Simulation summary

## GeRuTi [Pnma, orthorhombic], Ge_Ti⁰, 24-atom cell, μi = μi(pure element)
r2SCAN meta-GGA results
formation energy E_f: 2.7 eV

## Au2BiCu2Sn [I4mm, tetragonal]
GAM results
N(E) within ~0.4 eV of EF: 0.343 states/eV per atom

## hafnium nitride (10-10) surface [P6_3/mmc, hexagonal], 8.1 Å slab
r2SCAN meta-GGA results
N(E) within ~0.2 eV of EF: 0.320 states/eV per atom

## Hf5RhSb2 [I4/mcm], (101) surface, 4.9 Å film
DFT (PBEsol) results
surface energy γ: 1.5 J/m^2

## AlPt2Ti (110) surface [P4/mmm, tetragonal], 6.0 Å slab
MS-B86bl results
workfunction: 4.4 eV

## Al3CoRhRu [P3m1, trigonal], Cd_Al (next to 6 Al, 3 Co, 2 Rh and 3 Ru), site fraction 1/18
r2SCAN meta-GGA results
N(E) within ~0.4 eV of EF: 0.295 states/eV per atom

## AsFe3 (0001) surface [P6_3/mmc, hexagonal], 6.3 Å slab
r²SCAN+rVV10 results
N(E) within ~0.2 eV of EF: 0.599 states/eV per atom
DOS spin polarization near EF: -49.99 %
largest local spin magnetic moment μ_spin: 3.054 Bohr magnetons

## MgAl6HfN8 [C2/m], In substituting for Al (site 1 of 3), 1 in 12
WC results
remark: doubtful: it includes the strain energy of another functional's geometry
ΔE_sub: 4.3 eV

## Al5AsPSb3 [R3m, rhombohedral], Ge_Al (next to 3 P and 1 Sb), site fraction 1/20
BLYP results
remark: doubtful: it includes the strain energy of another functional's geometry
ΔE_sub: 1.7 eV

## Pt2RhZn4 [I4/mmm, tetragonal], v_Rh⁰, 28-atom cell, μi = μi(pure element)
r2SCAN meta-GGA results
formation energy E_f: 2.0 eV

## AlIn5P6 [C2, monoclinic], Sn_P (site 3 of 3), site fraction 1/18
r2SCAN meta-GGA results
unit cell dimension a: 13.12 Å
lattice parameter b: 5.845 Å
c: 8.326 Å
⟨dNN⟩ (dopant site, 4-fold coordination): 2.712 Å
change in cell volume per atom: 1.938 %

## AgBr3Rb2 [Pnma, orthorhombic], Pt_Ag, site fraction 1/8
PET-OMat-S (machine-learned potential) results
ΔE_sub: 2.5 eV

## calcium titanate (10-11) surface [R-3, rhombohedral], 13.1 Å slab
DFT (PBEsol) results
EA: 1.5 eV

## Te8TiWZr2 [C2/m, monoclinic], 2D sheet, 2-layer slab
HSE06 hybrid DFT results
workfunction: 4.9 eV

## Ca2AlSi [Amm2], (010) surface, 19.9 Å film
HSE06 hybrid DFT results
N(E) within ~0.2 eV of EF: 0.270 states/eV per atom

## CuPt5 [Cmmm, orthorhombic]
PET-OMat-S (machine-learned potential) results
formation energy from the elements: -0.1 eV per atom

## GeNiTa2 [P2_1/m, monoclinic]
HSE06 hybrid DFT results
N(E) within ~0.2 eV of EF: 0.541 states/eV per atom

## SrFeCoSi2 [I-4m2]
BLYP results
remark: doubtful: it includes the strain energy of another functional's geometry
formation energy from the elements: -0.4 eV per atom

## KAuI4 [P21/c], (001) surface, 13.5 Å film
r2SCAN meta-GGA results
calculated Eg^dir: 0.792 eV

## Al3CoCu [R3m, rhombohedral], v_Al⁰ (next to 3 Co), 35-atom cell, μi = μi(pure element)
DFT (PBEsol) results
formation energy E_f: 1.5 eV

## AuMg2Pt [R-3m, rhombohedral]
MACE-MPA-0 (machine-learned potential) results
average volume per atom: 18 Å³/atom

## cesium hexafluoroaurate (11-20) surface [R-3m, rhombohedral], 8.1 Å slab
r2SCAN meta-GGA results
surface energy γ: 0.1 J/m^2

## AgAl5Ti4 (110) surface [P4/mmm, tetragonal], 4.0 Å slab
PET-MAD-S 1.6 (machine-learned potential) results
surface energy γ: 1.6 J/m^2

## Cu2Sn [P4/nmm, tetragonal], Ge_Sn, site fraction 1/8
DFT (PBEsol) results
N(E) within ~0.4 eV of EF: 0.316 states/eV per atom

## CaK2S4Sn2 (010) surface [C2/m, monoclinic], 8.1 Å slab
r²SCAN+rVV10 results
EA: 3.2 eV

## Cu2PbSn3 [Pn-3m, cubic]
r²SCAN+SOC results
formation energy from the elements: 0.1 eV per atom

## GePt5 [C2/m, monoclinic], v_Pt⁰ (next to 1 Ge and 11 Pt), 36-atom host supercell
DFT (PBEsol) results
N(E) within ~0.4 eV of EF: 0.793 states/eV per atom

## As4CaCo4La (101) surface [P4/mmm, tetragonal], 3.7 Å slab
r2SCAN meta-GGA results
N(E) within ~0.2 eV of EF: 0.456 states/eV per atom
DOS spin polarization near EF: -14.60 %
largest local spin magnetic moment μ_spin: 1.612 Bohr magnetons

## AuCoNa2O4 (010) surface [Amm2, orthorhombic], 5.4 Å slab
r2SCAN meta-GGA results
remark: not the ground state
largest local spin magnetic moment μ_spin: 1.626 Bohr magnetons

## MoPt3 (110) surface [Pmmm, orthorhombic], 6.8 Å slab
MACE-MPA-0 (machine-learned potential) results
surface energy γ: 1.8 J/m^2

## stannite copper cadmium tin selenide [I-42m, tetragonal], Pd_Cu, site fraction 1/8
DFT (PBEsol) results
remark: doubtful
total spin moment ms of the cell: 0.223 Bohr magnetons
largest local spin magnetic moment μ_spin: 0.071 Bohr magnetons

## HfNb2Mo [P4/mmm]
r2SCAN meta-GGA results
unit cell dimension a: 3.250 Å
c: 6.943 Å